Simulation summary

r2SCAN gives intermetallic La3Ni8Ag [R3m] a ρλ product along the least favorable axis of 34.2 ×10⁻¹⁶ Ω m². r2SCAN predicts that Cs2BaZnF6 [Fm-3m] has a V/N of 19.3 Å³ per atom.